Calculated properties

Y2Si3N4O3(100) surface (P-421m), 7.6 Å slab by PBEsol → ionization potential 4.41 eV
GaAl2PAs2(100) surface (I-4m2), 6.0 Å slab by HSE06@PBE → theoretical band gap 0.94 eV
In5AlN6 (P3m1), neutral Li interstitial, 36-atom cell, from the pure elements by PET-OMat-S (machine-learned potential) → defect formation energy 0.24 eV
Hg3Mg3Se5S (P31m) by r2SCAN (remark: doubtful: it includes the strain energy of another functional's geometry) → energy of formation -0.84 eV per atom